Computed values

Ni$_3$Pt$_5$Si$_4$ (I$\bar{4}$2m, no. 121), I-42m order with 42% unlike pairs by PET-OMat-S (machine-learned potential) => E$_{rel}$ (reference: I$\bar{4}$2m ordering, 75% unlike pairs) 22.32 meV/atom